Computed values

Meep, on r²SCAN gives YAu2Si2 (I4/mmm) a contrast for dense lines and spaces on the mask of 94.3 % and a mask's best-focus shift between two pitches of 8.8 nm. Meep, on r²SCAN gives GdIrSi3 (I4mm) a contrast for dense lines and spaces on the mask of 94.1 % and a mask's best-focus shift between two pitches of 6.6 nm.